According to the study of adsorption in BEEF-vdW (on RPBE's structures), intermetallic NiAg₆Au₁₇(101) surface [Immm, orthorhombic] has a spread of the adsorption energy of COOH over BEEF-vdW's ensemble of 0.21 eV, a spread of the adsorption energy of COOH less that of HCOO over BEEF-vdW's ensemble of 0.11 eV and a spread of the adsorption energy of HCOO over BEEF-vdW's ensemble of 0.23 eV. At the r2SCAN+U level, FeOF [P2/m] shows a largest atomic moment of 4.00 μB, a magnetisation of 0.00 T and a lead of parallel spins over the best other order of -213 meV per magnetic atom. Measurements on FeOF (P42/mnm) find an ordered moment of 4.8 μB (for Fe, 4.2 K). At the r²SCAN level, the (100) surface of CdZn2F6 [P42/mnm] shows a surface energy of 0.60 J/m². At the RPBE level, the (0001) surface of Co3GeSi5 [P-3m1] (slab: large) shows an adsorption energy of H by RPBE of 0.11 eV, an adsorption energy of S by RPBE of -0.22 eV and an adsorption energy of H less that of S by RPBE of 0.33 eV. According to r2SCAN+rVV10, magnesium rhodium antimonide (MgRhSb) [F-43m, cubic] has a shear modulus of 38 GPa and a Young's modulus of 102 GPa. At the r²SCAN level, AlSi10C12P [P3] shows a volume of 10.4 Å³ per atom. According to r²SCAN, iron gallium aluminum selenide (FeGaAlSe₄) [P3m1, trigonal] has a volume of 24.0 Å³ per atom. At the r2SCAN+rVV10 level, niobium vanadium oxide (Nb₅V₇O₃₀) [P2, monoclinic] shows a bulk modulus of 48 GPa.